Calculated properties

Q: What does TPSS give for BaSrSnBiO6 (space group F-43m) (remark: doubtful: the cell and its end members may not have kept one structure)?
A: The mixing enthalpy with respect to Fm-3m Ba2SnBiO6 and Fm-3m Sr2SnBiO6 is 1.854 meV per atom.